First-principles data

ordered Mg<sub>0.5</sub>Hg<sub>0.5</sub>Se (space group P-4m2) / r2SCAN meta-GGA / energy of formation -0.85 eV/atom